Computed values

Formula	Case	Functional	Remark	Core-electron binding energy shift ΔCEBE of O 1s from the O mean in the defect-free film [eV]
low-density amorphous InGaZnO4 (4.75 g/cm³)	O atom (neighbours Ga at 1.89 Å (which has 4 O), Ga at 1.91 Å (4 O), Zn at 1.95 Å (4 O); 2.12 Å from the defect) at an O vacancy (charge +2; the missing O was bonded to 2 In and 1 Ga; nearest metals Ga at 2.0 Å, In at 2.4 Å, Zn at 2.8 Å, Ga at 2.8 Å and In at 2.8 Å)	LAK ΔSCF on r²SCAN geometries	not checked against measurements; a learned potential made the glass; includes a lasting rearrangement of the glass; without the cell's charged background, about 0.2 eV higher per unit of positive charge	0.52